formula, case, functional, remark, ¹⁷O C_Q [MHz]
non-crystalline InGaZnO4 formed by cooling at 270 kelvin per picosecond, "O atom (bonded to 2 Ga and 1 Zn; 3.91 Å from the defect) at an O vacancy (charge +2; the missing O was bonded to 2 Ga and 1 Zn; nearest metals Ga at 2.1 Å, Ga at 2.7 Å, Zn at 2.7 Å, Ga at 3.4 Å and Zn at 3.9 Å)", HSE06 on r2SCAN geometries, such values missed their lab check; a learned potential made the glass, 5.43